Computed values

rev-vdW-DF2 predicts that the band of the symmetric C-H stretch of CH3 bonded to C (2 modes per cell) at the reacting site after the step O-HfCl3* + iPrOH → O-HfCl2(OiPr)* + HCl (earlier: HfCl4 binds at O-H and loses Cl as HCl) on Q³ α-cristobalite SiO2(101) surface (4.9 SiOH nm⁻²) (1.6 nm² cell) (remark: such values missed their lab check in r2SCAN+rVV10; the product may have lower forms) has a harmonic wavenumber (intensity-weighted mean) of 2942 cm-1.